Calculated properties

1. diamond cubic elemental silicon (Fd-3m), interstitial cobalt atom next to gallium on a lattice site, charge 0, spin 1, about C3v symmetry, nucleus: Co with 1 Ga at 2.43 Å and 9 Si at 2.45 to 2.76 Å, part of the defect and with the most spin: PBEsol on HSE06 geometries (remark: transition-metal guests' couplings missed their lab check; the orbital term is left out, and may be large) isotropic ⁵⁹Co hyperfine coupling a -95.5 MHz, axial ⁵⁹Co hyperfine coupling b (A∥ = a + 2b) 14.6 MHz
2. clean amorphous Al2O3, Cl atom (bonded to Zr; 3.9 Å above the adsorbate-free surface's top heavy atom) of intact adsorbed ZrCl4, coverage 0.90 per nm²: r2SCAN+rVV10 (remark: one small patch, and a learned potential made the glass; at best metastable, as a reacted form is lower) bond length Cl-Zr 2.37 Å
3. pristine NiSi(010) in the Pnma setting with b as the smallest lattice parameter, C atom (bonded to O and Cr; one of 5 alike) of intact adsorbed Cr(CO)6, coverage 0.89 per nm²: PBEsol ΔSCF on r2SCAN+rVV10 geometries (remark: its lab check passed, but had no case like this; the thin slab distorts; the surface is metastable, as it has a lower form; at best metastable, as a reacted form is lower; a charge-transfer final state, so the main line may lie higher) core-level C 1s binding energy (from the Fermi level, calibrated to one measured line) 286.10 eV
4. monoclinic hafnium(IV) oxide (P21/c), interstitial lithium atom next to a substitutional titanium impurity at the hafnium site, charge 0, spin 1/2, about C1 symmetry, nucleus: Hf with 7 O at 2.04 to 2.25 Å, 3.37 Å from the atom with the most spin: HSE06 hybrid DFT (remark: hardly checked against measurements for such a metal; the isotropic part lacks core polarization) principal ¹⁷⁷Hf hyperfine value (smallest in size) 5.96 MHz, principal ¹⁷⁷Hf hyperfine value (middle in size) 6.36 MHz, principal ¹⁷⁷Hf hyperfine value (largest in size) 6.76 MHz
5. Si dangling bond (backed by three C) with added SH near the interface of Al2O3 on 4H-SiC(0001), 0.9 Å into the 4H-SiC from interface 1, the Si face, (0001), of 4H-SiC against Al2O3: HISS (remark: one site in one model; a metastable level in HSE06; a lower structure may be missing; the passivant also bonds to other atoms; the passivant doesn't stay bonded at the defect; the defect moves or rebonds away from this site; its depth differs with its charge; the same calculation in HSE06 missed its lab check) transition level above valence band of 4H-SiC (+2/+1) 1.03 eV
6. O interstitial in amorphous Ga-Zn-O (Ga:Zn = 5:1), at a site where it rests at charge 0 as a peroxide ion, with O bonded to Ga at 1.94 Å, Ga at 2.03 Å, and O bonded to Ga at 1.91 Å, Ga at 2.08 Å: DD-PBE0 (remark: a learned potential made the glass; not checked against measurements, and a related check on crystals missed; a single hole may be bound too weakly; one site in one model; a lower form of another sort isn't counted) effective correlation energy U -1.13 eV
7. Cl dopant at the O site of amorphous In-Ga-O with cation ratio In:Ga = 1:1, charge +1, as a chloride ion, with Cl bonded to In at 2.50 Å, In at 2.55 Å: r2SCAN meta-GGA (remark: a learned potential made the glass) highest harmonic wavenumber of the defect's atoms, with the host held 289 cm-1, Bader charge of that Cl -0.64 e
8. Si30C10O55H30 model of organosilicate glass (SiCOH) with a methyl-to-silicon ratio of 1:3, reaction Si-CH3 + H2S → Si-SH + CH4 of one molecule with one Si-CH3 bond, at one 1.84 Å bond picked for a low transition state, with the attacked Si bonded to 3 O and 1 C, and the leaving C to 3 H and 1 Si at angles of 111°, 111° and 111° to the bond: r2SCAN+rVV10 (remark: this method missed its lab check on reaction energies; the glass is a bond-switching model) reaction energy (from the free gas and the empty glass, with the by-product removed to the gas, negative if favourable) -0.65 eV
9. amorphous In-Ga-Zn-O (In:Ga:Zn = 1:1:2), Ga atom (bonded to 4 O; 2.33 Å from the defect) at interstitial H (charge -1; as a hydroxyl; nearest metals Ga at 2.3 Å, Ga at 2.4 Å, In at 2.8 Å, In at 2.8 Å and Zn at 2.9 Å): HSE06 on r2SCAN geometries (remark: such values missed their lab check; a learned potential made the glass; it may ionize in a larger cell; metals trap two of the electrons, and in HSE06 such forms are almost never as stable as charge +1; includes a lasting rearrangement of the glass) quadrupole coupling C_Q of ⁷¹Ga -10.8 MHz
10. α-quartz silicon(IV) oxide, substitutional carbon impurity at the oxygen site next to a substitutional aluminum impurity at the silicon site, in its lowest form at each charge: r2SCAN meta-GGA (remark: depends on the cell's size; not checked against measurements) lowest principal value of the elastic dipole (positive if it expands the crystal) (charge +1, Fermi level at the valence band top) -17.5 eV, middle principal value of the elastic dipole (positive if it expands the crystal) (charge +1, Fermi level at the valence band top) 6.8 eV, highest principal value of the elastic dipole (positive if it expands the crystal) (charge +1, Fermi level at the valence band top) 12.3 eV
11. surface reaction Hf(NH3)Br2(ads) → Hf(HBr)(NH2)Br(ads) on HfN(100) with Hf/N termination: rev-vdW-DF2 (remark: this method puts whole depositions too far uphill) reaction energy (each species adsorbed separately) 1.43 eV
12. tetragonal barium metatitanate, substitutional yttrium impurity at the titanium site: HSE06 hybrid DFT (remark: the perfect host is probably unstable at 0 K; the host's gap is unsure; set by a bond between the host's own atoms, which hardly bind the guest; not checked against measurements) transition level above valence band (+1/-1) 0.42 eV, transition level below conduction band (+1/-1) 2.93 eV
13. Al monomer on Mo(211): RPBE (remark: the same calculation in r2SCAN+rVV10 missed its lab check on barriers) hopping diffusion barrier in the easiest direction 0.401 eV, hopping diffusion barrier in the second easiest direction 1.660 eV, barrier for exchange with a surface atom 1.528 eV
14. gallium vacancy near the interface of SiO2 with the two polar faces of Al0.25Ga0.75N, 1.2 Å into the Al0.25Ga0.75N from interface 2, the N face, (000-1), of Al0.25Ga0.75N against SiO2, at a site bonded to 4 N: TASK (remark: one site in one model; a metastable level in HSE06; includes a wider rearrangement of the stack; not converged with the cell's size; the same calculation in HSE06 missed its lab check) transition level above valence band of Al0.25Ga0.75N (+1/0) 1.37 eV
15. the second intermediate in the aqueous cleavage of the Si-N bond of Si(NH2)3-NH2 (a cluster model of silicon nitride) by HF2⁻ with NH4⁺, 3 further explicit waters, etchant at 1 mol/L, its parts already together, associative path; at this point: adduct: ωB97M-V/SMD//B3LYP-D4 Si-N Wiberg bond order (bond to the leaving group) 0.79, intrinsic atomic orbital charge on the leaving N -1.01 e
16. activated complex through which NiCl2 and SiH(CH3)3 exchange ligands in the gas phase to form NiHCl and SiCl(CH3)3, triplet path: ωB97X-D3(BJ) magnitude of the imaginary frequency 149 cm-1, Ni-Si distance (additional bond between the two reactants) 2.90 Å, Ni-Si Mayer bond order (additional bond between the two reactants) 0.20, total Hirshfeld charge on the first reactant's atoms -0.11 e, net spin population on the first reactant's atoms 1.83
17. a single S adatom on monolayer 1T-ZrS2: transition-state theory on HSE06//r2SCAN+rVV10 with r2SCAN+rVV10's prefactor (remark: the same calculation in r2SCAN+rVV10 missed its lab check on barriers) rate per path of hopping in the easiest direction (25 °C) 36 s⁻¹, rate per path of hopping in the easiest direction (100 °C) 7300 s⁻¹, rate per path of hopping in the easiest direction (250 °C) 3.1e+06 s⁻¹, rate per path of hopping in the easiest direction (400 °C) 8.9e+07 s⁻¹
18. 4H-carborundum, substitutional vanadium impurity at the silicon site next to a substitutional chlorine impurity at the carbon site, 4H polytype, charge -1, spin 3/2, on the hexagonal site of C and the hexagonal site of Si, about Cs symmetry, nucleus: Si with 4 C at 1.85 to 1.90 Å, 2.78 Å from the atom with the most spin, mean of 2 alike: HSE06 hybrid DFT (remark: the isotropic part lacks core polarization) principal ²⁹Si hyperfine value (smallest in size) -6.00 MHz, principal ²⁹Si hyperfine value (middle in size) -7.72 MHz, principal ²⁹Si hyperfine value (largest in size) -8.72 MHz
19. Pt interstitial in a-Al2O3, charge 0, mean over cells' lowest sites: r2SCAN meta-GGA (remark: a learned potential made the glass) Bader charge of Pt -0.31 e, net spin moment 0.0 μB
20. reaction SiF3(Si(GeH3)2(SiH3)) + H2O → SiF3(OH) + SiH(GeH3)2(SiH3) in aqueous solution, undissociated molecules at 1 mol/L in pure water, no explicit solvent: DLPNO-CCSD(T)/CBS//B3LYP-D4 plus ωB97M-V/SMD solvation (remark: checked against only a few measurements) Gibbs energy of reaction at 25 °C -105.5 kJ/mol
21. β-Ga2O3 (C2/m), Zn on Ga's site, on the Ga site with 4 O neighbours at a mean 1.84 Å, net spin 2 μB at charge +1 and 1 μB at charge 0, in a metastable form at charge 0: HISS (remark: such values missed their lab check) vertical emission energy if radiative (electron capture at charge +1) 2.66 eV
22. the reaction Co(iPr-amd)2* → Co(CH3CH(CH3)NC(CH2)NCH(CH3)CH3)(iPr-amd)* + H* on Si-terminated CoSi2(111) precovered with 6.1 Co per nm², 1.49 nm² cell, iPr-amd: N,N'-diisopropylacetamidinate: RPBE//rev-vdW-DF2 (remark: the program warned about an electronic state; may be bound too weakly, as this method favours another spin) energy of the transition state relative to the gas-phase reactant 1.31 eV
23. ruthenium monoaluminide (Pm-3m), F randomly substituted for Ru, 6.1 per 100 lattice sites, or 12% of the Ru sites, atoms at rest, averaged over directions: r2SCAN + Kubo-Greenwood on PBEsol geometries (remark: many defects may have changed form on relaxing; not fully relaxed) residual resistivity 81.7 μΩ cm, residual resistivity per defect concentration 13 μΩ cm per % of sites
24. Nb (Im-3m), Mo on Nb's site: GGA-PBEsol (remark: this method missed its lab check) isotropic principal value of the elastic dipole (positive if it expands the crystal) -2.9 eV